## SnSi5Ge6 (Pm, no. 6)
PBE results
remark: doubtful: the gap is so narrow that the bands may be inverted
average electron effective mass: 0.28 m0

## ZrAsBr (P3m1, no. 156), freestanding sheet, 3 monolayers
HSEsol results
remark: doubtful
CBM depth below vacuum: 3.4 eV

## hafnium germanate (Cmmm, no. 65), substitutional nitrogen on the oxygen site (N_O) (next to 1 Ge and 2 Hf), dopant: N, 6.25%
PBE results
lattice constant a: 6.561 angstrom
b: 6.692 angstrom
length of lattice vector c: 3.088 angstrom
average distance from the dopant site to its 3 nearest neighbors: 2.053 angstrom
lattice volume change on a per-atom basis: 0.772 %

## ScInGaAlS6 (R3), Mg substituting for Ga, 1 in 4
WC results
remark: doubtful
net spin magnetization integrated over the cell: 0.370 μ_B
maximum site-projected spin moment: 0.017 μ_B